{"formula": "Ca2LiIBr2ClF", "sg": "P-1", "case": "(001) facet", "xc": "r²SCAN+rVV10", "ionization potential (IP) [eV]": 7.22}
{"formula": "Zr3O5Cl2", "sg": "C2/m", "case": "(001) facet", "xc": "DFT-r2SCAN", "ionization potential (IP) [eV]": 8.46}
{"formula": "Ba2Cu2HfS5", "sg": "C2/m", "case": "(31-1) surface", "xc": "DFT-r2SCAN", "ionization potential (IP) [eV]": 3.81}
{"formula": "Ca3Ba2Si2N6", "sg": "C2/m", "case": "(11-1) facet", "xc": "DFT-r2SCAN", "ionization potential (IP) [eV]": 1.96}
{"formula": "silver bismuth sulfide", "sg": "Pnma", "case": "(001) facet", "xc": "r²SCAN+rVV10", "ionization potential (IP) [eV]": 5.91}
{"formula": "Ta2Zn4O9", "sg": "P-3c1", "case": "(0001) facet", "xc": "DFT-r2SCAN", "ionization potential (IP) [eV]": 6.22}
{"formula": "Nb3F7", "sg": "I4/mmm", "case": "(001) facet", "xc": "r²SCAN+rVV10", "ionization potential (IP) [eV]": 4.22}
{"formula": "SnPdNa2Se4", "sg": "I4/mcm", "case": "(100) facet", "xc": "DFT-r2SCAN", "ionization potential (IP) [eV]": 5.85}
{"formula": "AgAlSnSe4", "sg": "I-4", "case": "(100) surface", "xc": "DFT-r2SCAN", "ionization potential (IP) [eV]": 6.00}
{"formula": "In2GeS4", "sg": "C2/m", "case": "(100) facet", "xc": "DFT-r2SCAN", "ionization potential (IP) [eV]": 5.45}
{"formula": "ordered Mg0.5Zn0.5Se", "sg": "P-4m2", "case": "(118) facet", "xc": "DFT-r2SCAN", "ionization potential (IP) [eV]": 5.98}
{"formula": "scandium oxide", "sg": "R-3m", "case": "(0001) facet", "xc": "DFT-r2SCAN", "ionization potential (IP) [eV]": 8.14}